First-principles data

1. MoSSe, sheet: r2SCAN theoretical minimum vertical band gap 1.738 eV
2. Ca2SnGeF8 in P4mm: r2SCAN+rVV10 average volume per atom 13.7 Å³/atom
3. ordered Cs0.5Li0.5NbO3 in R32: PBE theoretical energy band gap 1.48 eV
4. O8 Ta2 Ti1 Y1 in C2: MACE-MPA-0 (machine-learned potential) E_f -3.14 eV/atom